DFT results

pristine (100) surface of TiN, reaction TiI4 → TiI3* + I*, 1.16 nm² cell, gas at 10 Pa
functional: transition-state theory on r²SCAN+rVV10
remark: this method missed its lab check on sticking probabilities; the product can fall back, so it assumes a further step that takes 1 s
log10 of the net turnover frequency in s⁻¹ at 150 °C, neglecting competing reactions: -7.3
log10 of the net turnover frequency in s⁻¹ at 250 °C, neglecting competing reactions: -5.7
log10 of the net turnover frequency in s⁻¹ at 350 °C, neglecting competing reactions: -4.7
log10 of the net turnover frequency in s⁻¹ at 450 °C, neglecting competing reactions: -3.9

amorphous Si3N4 with 4.3 NH2 and 4.3 NH per nm², reaction WF6 → WF5* + F* at a full inhibitor layer of acetic acid (bound by AcOH + NH2* → C2H3O2* + NH3; 4.3 per nm²), 1.16 nm² cell, gas at 10 Pa
functional: transition-state theory on HSE06-D3(BJ)//r²SCAN+rVV10
remark: not checked against measurements; its edge-sharing tetrahedra may be unusually reactive; one patch of a glass that a learned potential made; the product can fall back, so it assumes a further step that takes 1 s; the slab has a lower form; with estimated vibrations
log10 of the net turnover frequency in s⁻¹ at 250 °C, neglecting competing reactions: -5.4
log10 of the net turnover frequency in s⁻¹ at 400 °C, neglecting competing reactions: -6.9
log10 of the net turnover frequency in s⁻¹ at 550 °C, neglecting competing reactions: -7.9

amorphous MoO3 with 4.1 OH per nm² (a model of molybdenum's native oxide), reaction O-H* + MoO2Cl2 → O-MoO2Cl* + HCl, 1.46 nm² cell, gas at 10 Pa
functional: transition-state theory on optB88-vdW//r²SCAN+rVV10
remark: r2SCAN+rVV10 missed its lab check on sticking probabilities; an upper limit; from a constrained structure, not a true saddle; one patch of a glass that a learned potential made; with estimated vibrations
log10 of the net turnover frequency in s⁻¹ at 150 °C, neglecting competing reactions: -1.4
log10 of the net turnover frequency in s⁻¹ at 250 °C, neglecting competing reactions: -1.2
log10 of the net turnover frequency in s⁻¹ at 350 °C, neglecting competing reactions: -1.1
log10 of the net turnover frequency in s⁻¹ at 450 °C, neglecting competing reactions: -1.0

bare Mo(110) surface, reaction C5HF6O2* + H2 → Hhfac + H* at a full inhibitor layer of hexafluoroacetylacetone (enol) (bound by Hhfac → C5HO2F6* + ½ H2; 2.6 per nm²), 1.54 nm² cell, gas at 10 Pa
functional: transition-state theory on optB88-vdW//r²SCAN+rVV10
remark: r2SCAN+rVV10 missed its lab check on layers' densities and losses; the loss may only thin the layer
log10 of the net turnover frequency in s⁻¹ at 150 °C, neglecting competing reactions: -27.3
log10 of the net turnover frequency in s⁻¹ at 250 °C, neglecting competing reactions: -18.4
log10 of the net turnover frequency in s⁻¹ at 350 °C, neglecting competing reactions: -13.7
log10 of the net turnover frequency in s⁻¹ at 450 °C, neglecting competing reactions: -10.4

amorphous SiO2 film surface with an areal OH density of 4.1/nm², reaction O-H* + Ru(chd)(CO)3 → O-Ru(CO)3(chd·H)* (Ru(chd)(CO)3 = tricarbonyl(1,3-cyclohexadiene)ruthenium) at a full inhibitor layer of acetic acid (bound by AcOH + OH* → C2H3O2* + H2O; 3.4 per nm²), less one molecule per cell,, 1.45 nm² cell, gas at 10 Pa
functional: transition-state theory on HSE06-D3(BJ)//r²SCAN+rVV10
remark: not checked against measurements; an unconfirmed saddle; one patch of a glass that a learned potential made; the product can fall back, so it assumes a further step that takes 1 s; the slab has a lower form; with estimated vibrations
log10 of the net turnover frequency in s⁻¹ at 150 °C, neglecting competing reactions: -17.1
log10 of the net turnover frequency in s⁻¹ at 250 °C, neglecting competing reactions: -16.8
log10 of the net turnover frequency in s⁻¹ at 350 °C, neglecting competing reactions: -16.6

bare Cu(111), reaction [C5H3N]H* + RuO4 → [C5H3N]ORuO2(OH)* at a full inhibitor layer of pyridine (bound by pyridine → C5H4N* + ½ H2; 4.7 per nm²), 1.48 nm² cell, gas at 10 Pa
functional: transition-state theory on optB88-vdW//r²SCAN+rVV10
remark: not checked against measurements; with estimated vibrations
log10 of the net turnover frequency in s⁻¹ at 150 °C, neglecting competing reactions: -0.2
log10 of the net turnover frequency in s⁻¹ at 250 °C, neglecting competing reactions: 1.9
log10 of the net turnover frequency in s⁻¹ at 350 °C, neglecting competing reactions: 1.8

bare Ru(0001), reaction Ru(EtCp)2 → C14H17Ru* + H* (by C-H scission; Ru(EtCp)2 = bis(ethylcyclopentadienyl)ruthenium) at a full inhibitor layer of 2,2,6,6-tetramethyl-3,5-heptanedione (enol) (bound by Hthd → C11H19O2* + ½ H2; 1.9 per nm²), less one molecule per cell,, 1.57 nm² cell, gas at 10 Pa
functional: transition-state theory on optB88-vdW//r²SCAN+rVV10
remark: not checked against measurements; assumes that the H is carried off; the inhibitors move aside, over an unknown barrier; with estimated vibrations
log10 of the net turnover frequency in s⁻¹ at 150 °C, neglecting competing reactions: 2.4
log10 of the net turnover frequency in s⁻¹ at 250 °C, neglecting competing reactions: 3.9
log10 of the net turnover frequency in s⁻¹ at 350 °C, neglecting competing reactions: 3.5

amorphous HfO2 film surface with an areal OH density of 6.7/nm², reaction [C5H7O2]* + Hf(NMe2)4 → NMe2* + [C5H7O2]Hf(NMe2)3* (Hf(NMe2)4 = tetrakis(dimethylamido)hafnium) at a full inhibitor layer of acetylacetone (enol) (bound by Hacac + OH* → C5H7O2* + H2O; 3.3 per nm²), less one molecule per cell,, 1.19 nm² cell, gas at 10 Pa
functional: transition-state theory on r²SCAN+rVV10
remark: not checked against measurements; from a constrained structure, not a true saddle; one patch of a glass that a learned potential made; other bonds change too; the constraint may raise the top; the product can fall back, so it assumes a further step that takes 1 s; with estimated vibrations
log10 of the net turnover frequency in s⁻¹ at 150 °C, neglecting competing reactions: -21.2
log10 of the net turnover frequency in s⁻¹ at 250 °C, neglecting competing reactions: -21.1
log10 of the net turnover frequency in s⁻¹ at 350 °C, neglecting competing reactions: -21.0

amorphous Al2O3 with 7.2 OH per nm², reaction O-H* + MoO2Cl2 → O-MoO2Cl* + HCl at a full inhibitor layer of hexafluoroacetylacetone (enol) (bound by Hhfac + OH* → C5HO2F6* + H2O; 2.7 per nm²), less one molecule per cell,, 1.11 nm² cell, gas at 10 Pa
functional: transition-state theory on optB88-vdW//r²SCAN+rVV10
remark: not checked against measurements; one patch of a glass that a learned potential made; the slab has a lower form; with estimated vibrations
log10 of the net turnover frequency in s⁻¹ at 250 °C, neglecting competing reactions: -1.8
log10 of the net turnover frequency in s⁻¹ at 400 °C, neglecting competing reactions: -2.0
log10 of the net turnover frequency in s⁻¹ at 550 °C, neglecting competing reactions: -2.1

amorphous Ta2O5 film surface with an areal OH density of 4.7/nm², reaction C3H9OSi* + H2O → C3H10OSi + OH* at a full inhibitor layer of (dimethylamino)trimethylsilane (bound by SiMe3(NMe2) + H* → SiC3H9* + C2H7N; 3.9 per nm²), 1.27 nm² cell, gas at 10 Pa
functional: transition-state theory on HSE06-D3(BJ)//r²SCAN+rVV10
remark: r2SCAN+rVV10 missed its lab check on layers' densities and losses; one patch of a glass that a learned potential made; the loss may only thin the layer; the slab has a lower form
log10 of the net turnover frequency in s⁻¹ at 150 °C, neglecting competing reactions: -1.6
log10 of the net turnover frequency in s⁻¹ at 250 °C, neglecting competing reactions: -1.0
log10 of the net turnover frequency in s⁻¹ at 350 °C, neglecting competing reactions: -0.6
log10 of the net turnover frequency in s⁻¹ at 450 °C, neglecting competing reactions: -0.3

bare W(110) surface, reaction Ru(tmm)(CO)3 → C7H5O3Ru* + H* (by C-H scission; Ru(tmm)(CO)3 = tricarbonyl(trimethylenemethane)ruthenium) at a full inhibitor layer of ethanol (bound by EtOH → C2H5O* + ½ H2; 6.7 per nm²), 1.48 nm² cell, gas at 10 Pa
functional: transition-state theory on rev-vdW-DF2//r²SCAN+rVV10
remark: not checked against measurements; from a constrained structure, not a true saddle; the inhibitors move aside, over an unknown barrier; the top may be a constrained point on the way into the layer; with estimated vibrations
log10 of the net turnover frequency in s⁻¹ at 150 °C, neglecting competing reactions: -44.6
log10 of the net turnover frequency in s⁻¹ at 250 °C, neglecting competing reactions: -36.8
log10 of the net turnover frequency in s⁻¹ at 350 °C, neglecting competing reactions: -31.5

bare TiSi2(001) in the C54 phase, reaction MoCl5 → MoCl4* + Cl* at a full inhibitor layer of acetylacetone (enol) (bound by Hacac → C5H7O2* + H*; 2.6 per nm²), 1.57 nm² cell, gas at 10 Pa
functional: transition-state theory on r²SCAN+rVV10
remark: not checked against measurements; an unconfirmed saddle; each molecule is taken to wait as the bound ion; other bonds change too; the adsorbed precursor is ionized, so this holds only at about one per cell; the inhibitors move aside, over an unknown barrier; the product can fall back, so it assumes a further step that takes 1 s; the slab has a lower form; with estimated vibrations
log10 of the net turnover frequency in s⁻¹ at 250 °C, neglecting competing reactions: -0.5
log10 of the net turnover frequency in s⁻¹ at 400 °C, neglecting competing reactions: -0.5
log10 of the net turnover frequency in s⁻¹ at 550 °C, neglecting competing reactions: -0.6